Task: estimate the r²SCAN+SOC result for Bi substituting for Te (next to 1 Cd, 1 Pb and 4 Sn) in SnCdPb2Te4 (space group P4mm) (sublattice concentration 1/16).
Answer: density of states within about 0.4 eV of the Fermi level 0.206 states/eV per atom

Task: estimate the r²SCAN result for Ni substituting for Ru (site 1 of 2) in Ru2TaTi (space group Cmmm) (sublattice concentration 1/12).
Answer: density of states within about 0.4 eV of the Fermi level 0.683 states/eV per atom

Task: estimate the PBEsol result for neutral Ge on the Ga site in Ga2Rh5Ge (space group Pbam) (32-atom supercell).
Answer: density of states within about 0.4 eV of the Fermi level 0.538 states/eV per atom

Task: estimate the HSE03 result for a neutral Au vacancy defect in InAu4 (space group C2/m) (30-atom supercell).
Answer: density of states within about 0.4 eV of the Fermi level 0.262 states/eV per atom

Q: What does PBEsol give for AgCo2Ru (space group P3m1)?
A: The density of states within about 0.4 eV of the Fermi level is 1.027 states/eV per atom, the spin polarisation near the Fermi level is -13.31 % and the largest spin moment on one atom is 1.717 μB.

Q: What does PBEsol give for Ca substituting for La in Ni3RuLa2 (space group R-3m) (sublattice concentration 1/8)?
A: The density of states within about 0.4 eV of the Fermi level is 0.831 states/eV per atom.

Task: estimate the r²SCAN result for Nb2HfSb (space group Cmcm).
Answer: density of states within about 0.4 eV of the Fermi level 0.658 states/eV per atom

Q: What does r²SCAN give for CuIr4La2As3 (space group P-4m2)?
A: The density of states within about 0.4 eV of the Fermi level is 0.399 states/eV per atom.

Task: estimate the r²SCAN+SOC result for La6PSb5 (space group C2/m).
Answer: density of states within about 0.4 eV of the Fermi level 0.140 states/eV per atom

Q: What does rVV10 give for TiHf2SSe5 (space group P3m1)?
A: The density of states within about 0.4 eV of the Fermi level is 0.210 states/eV per atom.

Q: What does r²SCAN+SOC give for P substituting for C (next to 3 Ta and 3 Ti) in Ti2TaC3 (space group P-3m1) (sublattice concentration 1/12)?
A: The density of states within about 0.4 eV of the Fermi level is 0.247 states/eV per atom.

Q: What does HSE06 give for neutral interstitial In in BiInMg14 (space group P-6m2) (48-atom supercell)?
A: The density of states within about 0.4 eV of the Fermi level is 0.369 states/eV per atom.